Q: What does r2SCAN on HSE06 geometries give for the Y–vacancy complex (Y_Hf–V_O) in polar orthorhombic hafnium oxide in Pca2_1 (charge 0, spin 1/2, on the O site with 3 Hf at a mean 2.10 Å, about C1 symmetry, nucleus: Y with 7 O at 2.21 to 3.01 Å, part of the defect, 3.79 Å from the atom with the most spin) (remark: the electron may be partly the host's own)?
A: The integrated spin magnetization in the atom's Voronoi volume is 0.202 electrons.

Task: estimate the r2SCAN on HSE06 geometries result for the Ti–N complex (Ti_Si–N_i) in 4H-silicon carbide (4H polytype, charge +2, spin 1/2, on the quasi-cubic site of Si, about Cs symmetry, nucleus: Ti with 5 C at 1.96 to 2.79 Å, 1 N at 2.15 Å and 2 Si at 2.64 Å, part of the defect, 2.15 Å from the atom with the most spin).
Answer: integrated spin magnetization in the atom's Voronoi volume -0.003 electrons